Formula; Symmetry; System; Theory; Remark; Result
PtAg3; Pm-3m; Ca substituting for Ag, 1 in 24; HSE06; -; density of electronic states g(E) within roughly 0.4 eV on either side of the Fermi level 0.207 states/eV per atom
ZnAlPS; R3m, #160; (11-20) surface, 5.7-Å-thick slab; HSE06; -; theoretical minimum direct band gap 1.945 eV
Ga2Al2B3P7; Cm; neutral P-on-B antisite (site 3 of 3), 42-atom cell, from the pure elements; PBEsol; -; formation energy 0.87 eV
MnCoPd6; P4/mmm, #123; -; r²SCAN; -; "lattice parameter a 3.856 Å; unit-cell edge length c 7.811 Å"
Pt2Pd5; C2/m, #12; -; r2SCAN+SOC; -; density of electronic states g(E) within roughly 0.2 eV on either side of the Fermi level 1.694 states/eV per atom
monoclinic AlNbO4; -; Mn-for-Al substitution (Mn(Al)), 1 of 6 replaced; HSE06; -; "theoretical largest eigenvalue gap in the neighborhood of the Fermi level 3.365 eV; theoretical gap between the highest occupied and lowest unoccupied levels 3.365 eV; net spin magnetic moment per cell 4 μB; largest local spin magnetic moment μ_spin 3.454 μB"
YNi2CuGa4; R-3m, #166; (10-10) surface, 5.8-Å-thick slab; HSE06; doubtful: it includes the strain energy of another functional's geometry; γ_surf 1.43 J/m²
NbMo11Al4; Amm2, #38; neutral Nb on the Mo site (Nb(Mo)) (site 1 of 6), 32-atom simulation cell; r2SCAN+SOC; -; density of electronic states g(E) within roughly 0.4 eV on either side of the Fermi level 0.387 states/eV per atom
In2GaAl3Sb6; Pmm2, #25; Zn-for-Al substitution (Zn(Al)) (site 1 of 2), 1 of 6 replaced; PBEsol; -; substitutional energy 0.46 eV
Y4PoTe3; Pm-3m, #221; -; r²SCAN; doubtful: the cell and its end members may not have kept one structure; energy of mixing ΔE_mix (reference states: YPo and YTe, both in space group Fm-3m) 7.550 meV atom⁻¹
B5P2AsSb2; C2, #5; (100) surface, 3.8-Å-thick slab; PBEsol; -; theoretical band gap Eg 0.00 eV
ZrCu2Zn; Fm-3m, #225; (110) surface, 10.8-Å-thick slab; HSE12s; -; density of electronic states g(E) within roughly 0.2 eV on either side of the Fermi level 0.342 states/eV per atom
SrSn2Se3; P-3m1, #164; (10-10) surface, 3.7-Å-thick slab; r²SCAN; -; E_vac − E_CBM 4.00 eV
Bi3SbGe2O10; P1, #1; -; PBEsol; -; enthalpy of formation -1.51 eV/atom
TaNb3Au8; Immm; -; r²SCAN; -; "transverse acoustic velocity vT in polycrystalline form 2.068 km s⁻¹; Debye temperature derived from elastic moduli 268.1 K"
BaMg2Ga6; Immm, #71; -; HSE06; -; theoretical band gap Eg 0.00 eV